DFT results

Ba₃MnSn₂O₉ (space group P-3m1), Nb_Sn, 1 in 4 | DFT (PBEsol) | net magnetic moment of the simulation cell (spin only) 7 μ_B | maximum site-projected spin moment 2.960 μ_B
CsAgPbF₆ (space group P312), Liᵢ[0], 27-atom cell | r2SCAN meta-GGA (remark: doubtful: two programs disagree under PBEsol) | net magnetic moment of the simulation cell (spin only) 1 μ_B
BeZn₄S₅ (space group I-4m2), Cu_Zn (site 2 of 2), 1 in 20 | r²SCAN+D3(BJ)-ATM | net magnetic moment of the simulation cell (spin only) 1 μ_B | maximum site-projected spin moment 0.399 μ_B
MgCrGaS₄ (space group Imma), V_Mg[0], 28-atom cell | DFT-LDA | net magnetic moment of the simulation cell (spin only) 10 μ_B | maximum site-projected spin moment 2.995 μ_B
orthorhombic BeSiN₂, Ir_Be, 1 in 8 | r²SCAN+rVV10 | net magnetic moment of the simulation cell (spin only) 3 μ_B | maximum site-projected spin moment 1.366 μ_B
Ta₂O₅ (space group Pmmn), Zr_Ta, 25% Zr | TASK (remark: doubtful) | net magnetic moment of the simulation cell (spin only) 0.240 μ_B | maximum site-projected spin moment 0.247 μ_B
SrSnF₆ (space group Fm-3m), Ga_Sn, 1 in 4 | r²SCAN+rVV10 | net magnetic moment of the simulation cell (spin only) 1 μ_B | maximum site-projected spin moment 0.163 μ_B
BaPb₂S₃ (space group P-3m1), P_S (next to 3 Ba and 3 Pb), 16.7% P | DFT-LDA (remark: doubtful) | net magnetic moment of the simulation cell (spin only) 0.000 μ_B | maximum site-projected spin moment 0.000 μ_B
MgCd₃Te₄ (space group Amm2), Bi_Cd (site 1 of 2), 16.7% Bi | MGGAC | net magnetic moment of the simulation cell (spin only) 1.002 μ_B | maximum site-projected spin moment 0.366 μ_B
ReI₃ (space group P2₁/m), W_Re (7-fold site), 1 in 6 | HLE17 | net magnetic moment of the simulation cell (spin only) 1.003 μ_B | maximum site-projected spin moment 0.656 μ_B
BaMgLa₂O₅ (space group Immm), V_La[0], 45-atom cell | DFT (PBEsol) | net magnetic moment of the simulation cell (spin only) 3 μ_B | maximum site-projected spin moment 0.311 μ_B
double perovskite MgLa₂GeO₆, V_La[0], 30-atom cell | DFT (PBEsol) | net magnetic moment of the simulation cell (spin only) 3.001 μ_B | maximum site-projected spin moment 0.392 μ_B
K₅AgO₂Cl₂ (space group Cmmm), V_K[0] (14-fold site), 30-atom cell | r²SCAN+D4 | net magnetic moment of the simulation cell (spin only) 1 μ_B | maximum site-projected spin moment 0.180 μ_B
Ga4Al4PAs7 (space group R3), Sn substituting for Al (site 2 of 2), 1 in 8 | HSE06 hybrid DFT (remark: doubtful: a hybrid seldom loses a moment, so this one has probably kept a false state from its start) | net magnetic moment of the simulation cell (spin only) 0.000 μ_B | maximum site-projected spin moment 0.000 μ_B
Zn₄S₃Se (space group P6₃mc), Bi_Se, 1 in 6 | r²SCAN+rVV10 (remark: doubtful: the moment doesn't fit the electron count, so bands are partly filled on this k-mesh) | net magnetic moment of the simulation cell (spin only) 0.750 μ_B | maximum site-projected spin moment 0.172 μ_B
I (space group Cmcm), Se substituting for I (site 2 of 2), 1 in 32 | rVV10 (remark: doubtful: it relaxed to a cell whose proportions differ from the given one's by over 8%) | net magnetic moment of the simulation cell (spin only) 0.897 μ_B | maximum site-projected spin moment 0.248 μ_B
Pb2AlTaO6 (space group R-3), Ge substituting for Al, 1 in 4 | r2SCAN meta-GGA (remark: doubtful: the moment doesn't fit the electron count, so bands are partly filled on this k-mesh) | net magnetic moment of the simulation cell (spin only) 0.778 μ_B | maximum site-projected spin moment 0.072 μ_B
LiVSe₂ (space group R3m), Mg_V, 1 in 7 | MS-B86bl | net magnetic moment of the simulation cell (spin only) 11 μ_B | maximum site-projected spin moment 1.906 μ_B
Ti₂VO₆ (space group C222), Cr_V, 1 in 4 | HISS | net magnetic moment of the simulation cell (spin only) 5 μ_B | maximum site-projected spin moment 1.605 μ_B
BaSrSiO₄ (space group P2₁/m), V_Ba[0], 28-atom cell | DFT-LDA | net magnetic moment of the simulation cell (spin only) 1.998 μ_B | maximum site-projected spin moment 0.381 μ_B
CuAu-ordered CuInS2 (space group P-4m2), Ru substituting for In, 1 in 8 | r²SCAN-L | net magnetic moment of the simulation cell (spin only) 0.993 μ_B | maximum site-projected spin moment 0.639 μ_B
Mg₃BN₃ (space group P4/mmm), Mn_Mg (5-fold site), 1 in 24 | OFR2 | net magnetic moment of the simulation cell (spin only) 5 μ_B | maximum site-projected spin moment 4.122 μ_B
Mn₃Al₉Si (space group P6₃/mmc), Cd_Al (13-fold site), 1 in 18 | r2SCAN meta-GGA (remark: doubtful: the moment doesn't fit the electron count, so bands are partly filled on this k-mesh) | net magnetic moment of the simulation cell (spin only) 10.78 μ_B | maximum site-projected spin moment 2.133 μ_B
MgZn₆S₇ (space group R3m), As_S (site 7 of 7), 1 in 21 | MS-PBEl | net magnetic moment of the simulation cell (spin only) 1 μ_B | maximum site-projected spin moment 0.329 μ_B